| compound | symmetry | system | theory | remark | density of states within about 0.2 eV of the Fermi level [states/eV per atom] |
|---|---|---|---|---|---|
| Au2Cu | P-3m1 | (0001) surface, 19.8 Å film | DFT (LDA) | doubtful: the k-mesh, or the interpolation on it, may be too coarse | 0.290 |
| AgCd(11-20) slab | P-6m2, no. 187 | 6.0 Å thick film | DFT (PBEsol) | doubtful | 0.334 |
| Au6Ag(001) slab | C2/m, no. 12 | 19.1 Å thick film | DFT (PBEsol) | doubtful: the k-mesh, or the interpolation on it, may be too coarse | 0.264 |
| RuCoAl2 | P21 | (001) surface, 9.3 Å film | DFT (LDA) | - | 1.117 |
| VS2 | P-3m1, no. 164 | 2D slab, 3-layer stack | DFT (LDA) | - | 0.677 |
| Hf3Ge2(100) slab | P4/mbm, no. 127 | 14.2 Å thick film | DFT (r2SCAN) | - | 0.676 |
| PtNi2Si6(11-20) slab | P-3m1, no. 164 | 5.9 Å thick film | DFT (r2SCAN) | - | 0.495 |
| fluorite-type CoSi2(110) slab | Fm-3m, no. 225 | 5.6 Å thick film | DFT (LDA) | - | 0.486 |